r²SCAN+rVV10 gives a lone Ru adatom on the Ta-alloyed Cu(111) surface, with Ta in 25% of top-layer sites (remark: the adatom is metastable, as it's lower once it enters or rearranges the surface; the added element's arrangement is assumed) a ΔE for adatom–surface atom exchange of -1.536 eV.